Computed values

ordered In₂S₀.₅Se₀.₅ [#12] (+1% equibiaxial strain in (001)) was studied in PBEsol, where its N(E) within ~0.2 eV of EF equals 0.315 states/eV per atom, its E_strain equals 0.546 meV/atom and its mean in-plane stress (negative in compression) equals 0.296 GPa. Within r2SCAN, MoAlSi [#153] is found to have a N(E) within ~0.2 eV of EF of 0.508 states/eV per atom. Within AM05, Zr2CoSi2 [C2/m] (-1% uniaxial strain along [100]) is found to have a N(E) within ~0.2 eV of EF of 0.711 states/eV per atom. Within PBEsol, V₄GaSnC₂ [#187] is found to have a N(E) within ~0.2 eV of EF of 0.619 states/eV per atom, a Hill shear modulus of 112.1 GPa, an E_VRH of 278.7 GPa, a stiffness matrix element C11 of 322.3 GPa, a stiffness matrix element C12 of 100.0 GPa and a stiffness matrix element C13 of 119.7 GPa. CuSbTe [#31] (fixed NiSbTe cell) was studied in r2SCAN+SOC, where its N(E) within ~0.2 eV of EF equals 0.380 states/eV per atom. Within PBEsol, YCuSn [P4/nmm] is found to have a N(E) within ~0.2 eV of EF of 0.326 states/eV per atom, a Hill shear modulus of 40.48 GPa, an E_VRH of 104.4 GPa, a stiffness matrix element C11 of 140.9 GPa, a stiffness matrix element C12 of 40.82 GPa and a stiffness matrix element C13 of 60.14 GPa. PdAlF₆ [#12] was studied in r2SCAN+rVV10, where its N(E) within ~0.2 eV of EF equals 0.669 states/eV per atom. Within LDA, MoGeC2 [P3m1] (on the lattice of MoSiC2) is found to have a N(E) within ~0.2 eV of EF of 0.376 states/eV per atom. Within HSE06, HfPdCuGe2 [I-4m2] is found to have a N(E) within ~0.2 eV of EF of 0.193 states/eV per atom. Au₂Cu₃ [#139] (pressurized to 6 GPa) was studied in AM05, where its N(E) within ~0.2 eV of EF equals 0.290 states/eV per atom. Within rVV10, AgBrCl [#11] (+2% [010] uniaxial strain, lateral dimensions fixed) is found to have a N(E) within ~0.2 eV of EF of 0.732 states/eV per atom, an E_strain of 2.037 meV/atom and a stress along the uniaxial loading direction (positive for tension) of 1.149 GPa. GeSiC [#156] (uniaxially strained by -3% along [0001]) was studied in mBEEF, where its N(E) within ~0.2 eV of EF equals 0.160 states/eV per atom. Ti6Ga2C [P4/mmm] was studied in HSE12s, where its N(E) within ~0.2 eV of EF equals 0.681 states/eV per atom. CuAg₂Al [#139] was studied in PBEsol, where its N(E) within ~0.2 eV of EF equals 0.286 states/eV per atom, its Hill shear modulus equals 35.84 GPa, its E_VRH equals 98.38 GPa, its stiffness matrix element C11 equals 154.1 GPa, its stiffness matrix element C12 equals 117.9 GPa and its stiffness matrix element C13 equals 119.8 GPa. A15 Ti₃Ir [#223] (+3.6% equibiaxial strain in (001)) was studied in MS-PBEl, where its N(E) within ~0.2 eV of EF equals 1.096 states/eV per atom, its E_strain equals 13.42 meV/atom and its mean in-plane stress (negative in compression) equals 4.815 GPa. In experiments on CoPt (CuAuI type, P4/mmm), the ordered moment is 1.6 μB (for Co, atomically ordered). CoPt [#129] was studied in MS-PBEl, where its N(E) within ~0.2 eV of EF equals 0.907 states/eV per atom, its ⟨vF⟩ equals 4.029 10⁵ m/s, its spin polarization around the Fermi energy equals -60.62 % and its maximum local spin moment equals 1.988 μ_B. Within WC, Zr₃TiO [#221] is found to have a N(E) within ~0.2 eV of EF of 0.843 states/eV per atom. Within LDA, Ti₂AuNi₃Al₂ [#115] is found to have a N(E) within ~0.2 eV of EF of 0.778 states/eV per atom. Within r2SCAN, B2 RhAl [Pm-3m] (-1% biaxial strain in the (111) plane) is found to have a N(E) within ~0.2 eV of EF of 0.252 states/eV per atom, a ⟨vF⟩ of 6.009 10⁵ m/s, an E_strain of 3.525 meV/atom and a mean in-plane stress (negative in compression) of -4.322 GPa. Zr₃SiC [#221] was studied in HSE06, where its N(E) within ~0.2 eV of EF equals 0.671 states/eV per atom, its Hill shear modulus equals 29.85 GPa, its E_VRH equals 84.09 GPa, its stiffness matrix element C11 equals 211.8 GPa, its stiffness matrix element C12 equals 124.1 GPa and its stiffness matrix element C44 equals 22.97 GPa. Within optB86b-vdW, Ta3S2 [I4/mmm] (on the lattice of V3S2) is found to have a N(E) within ~0.2 eV of EF of 0.500 states/eV per atom. TiPdCuAu [#119] was studied in WC, where its N(E) within ~0.2 eV of EF equals 0.924 states/eV per atom, its ⟨vF⟩ equals 1.949 10⁵ m/s, its spin polarization around the Fermi energy equals 11.71 % and its maximum local spin moment equals 0.190 μ_B. Within HSE06, MoRu₇ [#187] is found to have a N(E) within ~0.2 eV of EF of 0.666 states/eV per atom. Within HSE06, MgVSi [#129] (pressurized to 4 GPa) is found to have a N(E) within ~0.2 eV of EF of 0.416 states/eV per atom.